DFT results

Task: estimate the DFT-HSE06 result for Re on Hf's site beside a vacancy of S in free-standing monolayer 1T-HfS2 (remark: not checked against measurements).
Answer: E_bind for neutral pair from neutral constituents (positive if bound) 1.07 eV

Q: What does RPBE//r2SCAN+rVV10 give for the reaction CH3* + H* → CH4(g) (recombinative desorption) at the two atoms of one dimer (Si-CH3 and Si-H) on otherwise Cl-covered Si(001)-2×1 (2.36 nm² cell) (remark: r2SCAN+rVV10 missed its lab check on barriers; the reference surface relaxed to a lower form)?
A: The energy barrier is 2.70 eV and the activation barrier for the reverse reaction, starting from the adsorbed products is 1.10 eV.

Q: What does r2SCAN+rVV10 give for an unsupported (010) nanosheet comprising 6 cationic layers of m-HfO2 (P21/c) (with 2 NH in place of 2 O per face in a 26 Å² surface unit cell) (remark: not checked against measurements)?
A: The cation-plane spacing d(1–2), numbered from the outermost plane, mean of top and bottom is 2.259 Å, the cation-plane spacing d(2–3), numbered from the outermost plane, mean of top and bottom is 2.634 Å and the cation-plane spacing d(3–4), numbered from the outermost plane, mean of top and bottom is 2.576 Å.

Q: What does rev-vdW-DF2 give for adsorbed layer of F atoms on Al-terminated RuAl(100) (A = 1.07 nm²)?
A: The Φ at 16.7 adsorbates per nm² is 6.17 eV and the q_Bader per adsorbate (average, 16.7 nm⁻²) is -0.90 e.

Task: estimate the CCSD(T)//ωB97X-D3(BJ) result for the gas-phase dissociative electron attachment e⁻ + HfEtCl3 → HfEtCl2⁻ + Cl (remark: not checked against measurements).
Answer: thermodynamic threshold (T = 0 K) 4.23 eV

Q: What does LAK on r2SCAN geometries give for an In atom (neighbours O at 2.06, 2.14, 2.15, 2.16 and 2.36 Å; nearest metal Zn at 2.99 Å; 5.03 Å from the defect) at an O vacancy (charge +1; the missing O was bonded to 4 Zn; nearest metals Zn at 1.9 Å, Zn at 2.1 Å, Zn at 2.3 Å, Zn at 3.1 Å and In at 3.5 Å) in a-In–Ga–Zn–O with cation ratio In:Ga:Zn = 1:1:4 (remark: a learned potential made the glass; this form is never the stable one in HSE06)?
A: The s-orbital spin population in the atom's PAW sphere is 0.002 electrons, the p-electron spin moment of the atom within its PAW sphere is 0.001 electrons and the spin-up minus spin-down d occupation in the atom's PAW sphere is 0.000 electrons.

Task: estimate the r2SCAN+rVV10 result for wurtzite AlN alloyed with In at 25% of cation sites, with In filling contiguous (0001) planes in turn (variable-cell relaxation to zero stress, Al36In12N48 supercell).
Answer: mean Z* of In normal to the c axis 2.74 e, mean transverse (Born) effective charge Z*_T of In for displacement and polarization along c 2.27 e, mean Z* of Al normal to the c axis 2.53 e, mean transverse (Born) effective charge Z*_T of Al for displacement and polarization along c 2.93 e, mean Z* of N normal to the c axis -2.58 e and mean transverse (Born) effective charge Z*_T of N for displacement and polarization along c -2.76 e

Q: What does RPBE ΔSCF on r2SCAN+rVV10 geometries give for a C atom (in C2H5; bonded to 2 H and C, and to Al of the surface) of reacted ZnEt2 (split into C2H5Zn (on Al) and C2H5 (on Al)) on bare Al(111) (coverage 0.91 per nm²) (remark: not checked against measurements; other products may be lower)?
A: The core-level C 1s binding-energy shift (relative to C bonded to 2 H, C and Zn in gaseous ZnEt2, after adding the adsorbate-free surface's work function) is -2.28 eV.